{"compound": "TiS2 (titanium disulfide)", "system": "isolated sheet", "method": "vdW-DF2", "ionization potential [eV]": 6.2}
{"compound": "PdPtAs4", "space_group": "P-1", "system": "(1,1) superlattice", "method": "DFT-PBEsol", "harmonic mean of the directional hole effective masses [mₑ]": 0.758, "isotropic shear modulus μ (Hill approximation) [GPa]": 47.89, "isotropic Young's modulus in the Voigt–Reuss–Hill (VRH) scheme [GPa]": 123.3, "highest Γ-point phonon frequency of the simulation cell [cm-1]": 279.9, "Poisson's ratio (Voigt–Reuss–Hill average)": 0.287, "longitudinal sound velocity v_l (polycrystalline) [km/s]": 4.330}
{"compound": "ordered Sr0.5Ca0.5CoO2", "space_group": "P4/mmm", "system": "(1,1) superlattice", "method": "WC", "remark": "doubtful: it includes the strain energy of another functional's geometry", "formation energy per atom [eV per atom]": -1.9}
{"compound": "HfZrTi2N4", "space_group": "Cm", "system": "1 + 1 superlattice", "method": "DFT-PBEsol", "density of electronic states g(E) within roughly 0.4 eV on either side of the Fermi level [states/eV per atom]": 0.394}
{"compound": "FePt2Ni", "space_group": "Pmmm", "method": "EAM (force field)", "isotropic shear modulus μ (Hill approximation) [GPa]": 55.00, "isotropic Young's modulus in the Voigt–Reuss–Hill (VRH) scheme [GPa]": 151.8, "Poisson's ratio (Voigt–Reuss–Hill average)": 0.381, "longitudinal sound velocity v_l (polycrystalline) [km/s]": 4.160, "transverse sound velocity v_t of the polycrystalline aggregate [km/s]": 1.827, "elastic Debye temperature θ_D [K]": 263.1}
{"compound": "SnPbGeSi", "space_group": "Pmm2", "system": "(3,3) superlattice", "method": "DFT-PBEsol", "average distance from Pb to its 4 nearest neighbors [Å]": 2.687}
{"compound": "ZrS2", "system": "sheet, two layers, turned 180°, S over S", "method": "DFT-r2SCAN", "ionization potential [eV]": 6.7}
{"compound": "Fe2CoRhN", "space_group": "P4/mmm", "system": "(1,1) superlattice", "method": "DFT-r2SCAN", "total magnetic moment per atom [μB/atom]": 1.7}
{"compound": "Zr2N", "space_group": "P42/mnm", "method": "DFT-PBE", "calculated band gap E_g [eV]": 0.0}
{"compound": "ordered NaTa0.5Nb0.5O3", "space_group": "R3", "method": "DFT-PBE", "cell length a [Å]": 5.544, "unit-cell edge length c [Å]": 13.82, "theoretical density [g/cm3]": 5.628, "average nearest-neighbour interatomic distance [Å]": 2.026, "average distance from Na to its 6 nearest neighbors [Å]": 2.522}
{"compound": "PdIrCo4Pt2", "space_group": "P2/m", "system": "(1,1) superlattice", "method": "DFT-PBEsol", "formation energy per atom [eV per atom]": 0.0}
{"compound": "MoTe2 (molybdenum ditelluride)", "system": "isolated sheet, bilayer, 180° twist, Te above a hollow site", "method": "DFT-HSE06", "ionization potential [eV]": 5.2}